{"compound": "reaction Ti(N(CH3)2)2Cl2(g) + 3 SiH4(g) → TiSi2(s) + 2 CH3NCH2(g) + SiCl2(g) + 7 H2(g)", "method": "optB88-vdW//rev-vdW-DF2", "remark": "this method missed its lab check, putting depositions too far uphill", "reaction energy (electronic) [eV]": 4.42, "ΔG at 200 °C with each gas at 1 bar [eV]": 0.38, "ΔG at 300 °C with each gas at 1 bar [eV]": -0.34, "ΔG at 400 °C with each gas at 1 bar [eV]": -1.08}
{"compound": "isolated neutral O–Ar diatomic system", "system": "lowest-lying state found, central collision (b = 0), energy in the centre-of-mass frame", "method": "scalar-relativistic PBE0", "remark": "not checked against measurements", "classical turning point at 1000 eV [Å]": 0.3436, "classical turning point at 3000 eV [Å]": 0.2097}
{"compound": "In at the Σ13 (320)[001] symmetric tilt grain boundary in fcc Cu", "system": "one solute atom per 0.69 nm²", "method": "PBEsol", "remark": "only its sign in r2SCAN was checked against measurements", "ΔW_sep per solute atom (Rice-Wang), as-cleaved solute site, negative for embrittlement [eV]": -0.33}
{"compound": "Ni(Me-amd)2 adsorbed on Ni/Si-terminated NiSi(111)", "system": "Me-amd: N,N'-dimethylacetamidinate", "method": "rev-vdW-DF2", "remark": "this method missed its lab check on binding energies", "adsorption free energy in the harmonic approximation at 200 °C and 10 Pa [eV]": -3.02, "adsorption free energy in the harmonic approximation at 300 °C and 10 Pa [eV]": -2.65, "adsorption free energy in the harmonic approximation at 400 °C and 10 Pa [eV]": -2.28}
{"compound": "Si(100)-(2×1), with one F on each dimer atom", "system": "etch step (*Ge)2SiF2 + F(g) → (*Ge)SiF3 + *Ge• (F• breaking the Si-Ge back bond, from the Si side; once the site has reacted with 1 F2; Ge in place of two of the site's Si neighbours), 1.18 nm² cell", "method": "RPBE//r2SCAN+rVV10", "remark": "not checked against measurements; the path was followed in a higher electronic state", "product energy with respect to the separated reactants [eV]": -3.95}
{"compound": "ZnF2(110)", "system": "reaction Zn(CH3)2* → Zn vacancy + Zn(CH3)2(g) at a top Zn atom (originally bonded to 5 F), A = 1.65 nm² per surface cell", "method": "HSE06-D3(BJ)//r2SCAN+rVV10", "remark": "not checked against measurements; a state may be metastable", "etch product desorption energy [eV]": 0.54}
{"compound": "isolated Pt atom on defective free-standing ML 1T-TiS2 (one V_S, upper S sublayer)", "system": "adsorption from the upper side, relaxed", "method": "r2SCAN+rVV10", "remark": "this method missed its lab check", "atom height above the monolayer mid-plane [Å]": 1.50}
{"compound": "amorphous 5:1:6 indium-gallium-zinc oxide", "system": "In atom (bonded to 5 O; to 6 O without the defect; 2.67 Å from the defect) at an O vacancy (charge +2; the missing O was bonded to 2 In and 2 Zn; nearest metals In at 2.5 Å, Zn at 2.6 Å, Zn at 2.6 Å, Zn at 2.6 Å and In at 2.7 Å)", "method": "r²SCAN", "remark": "such values missed their lab check, which had only other elements; a learned potential made the glass", "indium-115 quadrupolar coupling C_Q [MHz]": 287, "asymmetry parameter of the nuclear quadrupole interaction": 0.58}
{"compound": "the reaction Ni(CH3CH(CH3)NCHCHNC(CH3)CH3)(iPr-dad)* → Ni(iPr-dad)* + CH3CH(CH3)NCHCHNC(CH3)CH3* on Al/Ni-terminated NiAl(110)", "system": "iPr-dad: 1,4-diisopropyl-1,4-diazabutadiene", "method": "optB88-vdW//rev-vdW-DF2", "remark": "the same calculation in rev-vdW-DF2 missed its lab check; the barrier may be far too high, as the path may not begin at the reactant's lowest pose", "transition-state energy relative to the adsorbed reactant [eV]": 0.89}
{"compound": "wurtzite GaN", "system": "Ga-site Mn (MnGa), charge 0, spin 2, about C3v symmetry, nucleus: N with 4 Ga at 1.94 to 1.95 Å, 4.92 Å from the atom with the most spin, mean of 6 alike", "method": "PBEsol on HSE06 geometries", "¹⁴N isotropic hyperfine coupling constant [MHz]": 0.89, "axial part b of the ¹⁴N hyperfine interaction (A∥ = a_iso + 2b) [MHz]": 0.14, "e²Qq/h (¹⁴N) [MHz]": -0.12, "Voronoi spin population of the atom [electrons]": 0.009}
{"compound": "gaseous ZnCl2(NCMe)", "system": "NCMe: acetonitrile", "method": "PBE0-D3(BJ)", "μ [D]": 9.42, "E(HOMO) [eV]": -7.94, "calculated H-L gap [eV]": 6.82, "zero-point correction [kJ mol⁻¹]": 128.5, "standard molar entropy at 298 K [J/(mol K)]": 425, "wavenumber of the strongest IR-active mode in the harmonic approximation [cm-1]": 2433}
{"compound": "aqueous complex formation ([Cu(H2O)6]^2+ + C2O4^2- = [Cu(C2O4)(H2O)4] + 2 H2O)", "system": "ligand, in any protonation state: oxalate", "method": "LC-ωPBE-D3(BJ)/SMD//B3LYP-D4 with no outer waters", "remark": "the same calculation in ωB97M-V/SMD missed its lab check; the method's mean absolute error on like measurements is 8.8 log units", "log10 of the stability constant at 25 °C": 19.5}
{"compound": "H3O⁺-mediated hydrolysis of the Si–O bond of the SiO_xN_y model cluster Si(NHSiH3)2(OH)-OSiH3 in water", "system": "3 additional explicit H₂O, etchant at 1 mol L⁻¹, associative reaction path", "method": "ωB97M-V/SMD//B3LYP-D4", "remark": "this method missed its lab check", "G_rel of the 3rd intermediate (adduct, T = 25 °C, zero at isolated reactants) [kJ mol⁻¹]": 29.7, "free energy of TS4 (2 hydrogen transfers) relative to the isolated reactants at 25 °C [kJ mol⁻¹]": 52.1, "free energy of the adduct INT4 relative to the isolated reactants at 25 °C [kJ mol⁻¹]": 44.6, "Gibbs energy change from the separated reactants to the fifth transition state (Si–O bond rupture) at 25 °C [kJ mol⁻¹]": 54.2, "G(product complex) − G(separated reactants) at 25 °C [kJ mol⁻¹]": 11.3}
{"compound": "RuI2 adsorbed on Ru/Si-terminated CsCl-type RuSi(110)", "method": "optB88-vdW//rev-vdW-DF2", "remark": "the same calculation in rev-vdW-DF2 missed its lab check", "energy of formation from Ru(s), HI(g) and H2(g) [eV]": -2.28}
{"compound": "single Cl atom inserted into amorphous Ti37Al27C36", "system": "in one cell, at the most stable site, with nearby atoms Ti 2.41, Al 2.43, Ti 2.56, Ti 2.67, Ti 3.06 Å away, without zero-point energy", "method": "r²SCAN", "remark": "not checked against measurements; a learned potential made the glass", "solution energy per atom at the most stable site relative to Cl2 gas [eV]": -1.07}
{"compound": "amorphous InGaZnO4 cooled from the melt at 270 K/ps", "system": "O atom (bonded to 1 In, 1 Ga and 1 Zn; 3.72 Å from the defect) at interstitial H (charge -1; as a hydroxyl; nearest metals Zn at 2.4 Å, Zn at 2.5 Å, In at 2.7 Å, In at 2.8 Å and Ga at 3.2 Å)", "method": "r²SCAN", "remark": "such values missed their lab check; a learned potential made the glass; metals trap two of the electrons, and in HSE06 such forms are almost never as stable as charge +1", "¹⁷O C_Q [MHz]": 3.68, "asymmetry parameter of the nuclear quadrupole interaction": 0.64}
{"compound": "reaction Rh(C2H4)2(acac)(g) + 23/2 O3(g) → Rh(s) + 2 C2H4(g) + 5 CO2(g) + 23/2 O2(g) + 7/2 H2O(g)", "system": "acac: acetylacetonate", "method": "ωB97M(2) with measured sublimation enthalpies", "remark": "the same calculation in ωB97M-V missed its lab check", "change in enthalpy on reaction, ΔH, at 298 K [eV]": -46.10}
{"compound": "monoclinic HfO2", "space_group": "P21/c", "system": "Mg on Hf's site next to N on O's site, in its lowest form at each charge", "method": "DD-r2SCAN", "remark": "the supercell may bias an open shell's anisotropy; not checked against measurements", "linear strain dependence of the formation energy under in-plane biaxial tension on (001), defect charge +2, Fermi level pinned at the valence band edge [meV/%]": -112, "rate of change of formation energy with axial tensile strain, stress applied along [100] only, charge +2, electron chemical potential at the valence band maximum [meV/%]": -9}
{"compound": "aqueous [Co(C3H2O4)(H2O)4]⁺/[Co(C3H2O4)(H2O)4] redox couple", "system": "ligand, in any protonation state: malonate", "method": "PBE0-D3(BJ)/SMD//B3LYP-D4 with no outer waters and a literature proton hydration energy", "remark": "the same calculation in ωB97M-V/SMD missed its lab check; the method's mean absolute error on like measurements is 0.38 V", "standard-state reduction potential referenced to SHE [V]": 1.83}
{"compound": "the reaction SiHCH3* → SiCH3* + H* on Si-terminated CoSi2(111)", "method": "optB88-vdW//rev-vdW-DF2", "remark": "the same calculation in rev-vdW-DF2 missed its lab check; the barrier may be too low, as DFT didn't follow the whole path", "transition-state energy relative to the adsorbed reactant [eV]": 0.84}
{"compound": "free-standing (001) slab of antipolar orthorhombic (Pbca) ZrO2 with 4 cation layers", "system": "10.1 x 5.3 x 5.1 Å reference cell for hkl, uncovered surfaces", "method": "one-shot HSE06 on r2SCAN+rVV10 orbitals and geometries", "remark": "not checked against measurements; it may have no barrier to the lower form; only metastable; the k-mesh can miss a band edge", "E_vac − E_VBM averaged over both surfaces [eV]": 7.75, "depth of the conduction band minimum below the vacuum level, averaged over both faces [eV]": 2.64, "calculated band-gap energy (counting any surface states) [eV]": 5.10}
{"compound": "gaseous BH2(NMe3)", "system": "name: dihydrido(trimethylamine)boron", "method": "CCSD(T)//ωB97X-D3(BJ)", "remark": "not checked against measurements", "vertical IP [eV]": 5.69, "adiabatic ionization energy [eV]": 5.13}
{"compound": "Si3Ge (P-4m2) doped with antimony to 3.8×10²⁰ cm⁻³ (3.12% of the germanium sites)", "system": "ordered alloy, periodic neutral dopants on -42m-symmetry sites, pristine r2SCAN cell", "method": "r²SCAN", "remark": "not checked against measurements", "average Sb nearest-neighbor distance [Å]": 2.564, "magnitude of the Sb off-centring from the lattice site [Å]": 0.00, "average first-nearest-neighbor (1NN) distance at the host site prior to substitution [Å]": 2.396}
{"compound": "wurtzite AlN co-doped with Mg (8.33% of cation sites) and Si (8.33% of cation sites)", "system": "(0001) film, 0% epitaxial strain, one Al40Mg4Si4N48 SQS supercell", "method": "PBEsol", "remark": "not checked against measurements", "lattice parameter a [Å]": 3.119, "lattice constant c [Å]": 4.993}